The band of the Ge-H stretch of GeH bonded to three Si (one mode per cell) at the reacting site before the step H* + H* → H2(g) (at two bonded surface atoms (Si-H and Ge-H)) on Si(110) with an adlayer of H (computational cell 1.3 nm² in area) was studied in DFT (PBEsol) (remark: not checked against measurements; rough, from few k-points), where its in-plane IR intensity per cell (x + y) equals 140 km/mol.
Within LAK on r²SCAN geometries, an O atom (bonded to 3 In at 2.06 to 2.13 Å) in In2O3 (amorphous) (defect-free, melt-quenched sample 1) (remark: such values missed their lab check; a learned potential made the glass) is found to have a nuclear quadrupole coupling constant C_Q of ¹⁷O of 3.81 MHz.